Computed values

formula, space group, theory, result
Na2Au, "I4/mcm, tetragonal", r²SCAN, formation enthalpy -0.3 eV atom⁻¹
AcAlGe(001) slab, "Imma, orthorhombic", r²SCAN, WF 4.4 eV